First-principles data

With r²SCAN, we obtain for SnNi2La2 in Immm, No. 71 a crystal density of 7.667 g/cm³, a mean NN distance of 2.760 Å, a cell parameter a of 4.449 Å, a lattice parameter b of 5.775 Å, a c of 8.664 Å and a mean distance d_avg of the 10 nearest atoms from the Ni site of 2.981 Å.
Calculations on ordered YAl0.5In0.5O3 in P21/c, No. 14 with r²SCAN yield a crystal density of 5.983 g/cm³, a mean NN distance of 2.007 Å, a cell parameter a of 5.322 Å, a lattice parameter b of 5.621 Å, a c of 9.358 Å and an interaxial angle β in the conventional cell of 124.5 °.
Calculations on SnInNi2 in P4/mmm, No. 123 with r²SCAN yield a crystal density of 9.523 g/cm³, a mean NN distance of 2.709 Å, a cell parameter a of 4.421 Å, a c of 3.131 Å and a mean distance d_avg of the 13 nearest atoms from the In site of 2.870 Å.
Calculations on MgBaTe2 in Cmcm, No. 63 with r²SCAN yield a crystal density of 4.675 g/cm³, a mean NN distance of 2.956 Å, a cell parameter a of 4.630 Å, a lattice parameter b of 15.72 Å, a c of 8.138 Å and a mean distance d_avg of the 2 nearest atoms from the Te site of 2.770 Å.
Calculations on ZnSrSi in P63/mmc, No. 194 with r²SCAN yield a crystal density of 4.206 g/cm³, a mean NN distance of 2.760 Å, a cell parameter a of 4.274 Å, a c of 9.038 Å and a mean distance d_avg of the 12 nearest atoms from the Sr site of 3.346 Å. In the lab, ZnSrSi (P63/mmc) shows a density of 4.13 g/cm³ (Ni2In type, direct density measurement) and a = 4.3, c = 9.02 Å (Ni2In type, X-ray diffraction).
Calculations on rocksalt MgSe in Fm-3m, No. 225 with r²SCAN yield a crystal density of 4.186 g/cm³, a mean NN distance of 2.736 Å, a cell parameter a of 5.472 Å and a mean distance d_avg of the 4 nearest atoms from the Mg site of 2.736 Å. As measured, it has a density of 4.2 g/cm³ (rock salt) and a = 5.451 Å (NaCl type).
Calculations on Ti2PbSrO6 in Pmm2, No. 25 with r²SCAN yield a crystal density of 6.532 g/cm³, a mean NN distance of 2.018 Å, a cell parameter a of 3.895 Å, a lattice parameter b of 7.807 Å and a mean distance d_avg of the 8 nearest atoms from the Sr site of 2.684 Å.
With r²SCAN, we obtain for ordered Ba0.25Sr0.75IBr in Pm, No. 6 a crystal density of 4.863 g/cm³, a mean NN distance of 3.309 Å, a cell parameter a of 8.580 Å, a lattice parameter b of 4.929 Å, a c of 9.910 Å and an interaxial angle β in the conventional cell of 90.34 °.